Calculated properties

Crystal  Symmetry  Functional  Result
Cr2H6In3O14Rb  R-3m  hybrid DFT (HSE06)  computed E_gap 4.09 eV
Be2Cl6Mn  C2/c  r2SCAN+U  magnitude of e²qQ/h at the Mn site 14.7 MHz; highest NQR transition frequency for Mn 4.02 MHz